Calculated properties

When the (100) surface of Mg2LaPt2 (space group I4/mmm) (6.1 Å film) is calculated with DFT (r2SCAN), the WF is 3.5 eV.

When Va_F× (site 1 of 2) in RbH₄VO₂F₄ (space group C2/c, no. 15) (24-site supercell, all Δμ = 0 relative to the elemental phases) is calculated with r2SCAN+D3(BJ), the formation energy is 5.5 eV.

We ran DFT-PBEsol on Cd₂Nb₂O₇ (cadmium pyroniobate) (space group C2/m, no. 12) and found that its strong-absorption onset (α = 10 μm⁻¹) is 3.514 eV, its reflectance at 589 nm is 14.76 %, its RI at 589 nm is 2.248, its extinction coefficient κ (λ = 589 nm) is 0.000, its RI at 193 nm is 2.419 and its extinction coefficient κ (λ = 193 nm) is 1.011.

When YAl₃N₄ (space group Pm3̄m, no. 221) is calculated with DFT-PBEsol, the formation energy per atom is -1.0 eV/atom.

When InAlSe₂ (space group C2/c, no. 15) is calculated with TASK, the harmonic mean of the directional hole effective masses is 0.528 m_e.

We ran SG4 on Zn₂Al₃InSi₂N₈ (space group C2, no. 5) and found that its effective mass of electrons is 0.28 m_e.

When Pt substituting for Ag (next to 2 Ag and 11 Co) in Co5NiAg2 (space group Cm) (1 in 6) is calculated with DFT (r2SCAN), the N(E) within ~0.4 eV of EF is 0.854 states/eV per atom, the near-EF spin polarization is -68.87 %, the total spin moment ms of the cell is 30.33 μB and the highest spin magnetic moment among all atomic sites is 1.967 μB.

When a (1 1 0)-oriented NbPd surface (space group P4/mmm, no. 123) (11.8 Å thick film) is calculated with DFT (r2SCAN), the N(E) within ~0.2 eV of EF is 0.851 states/eV per atom.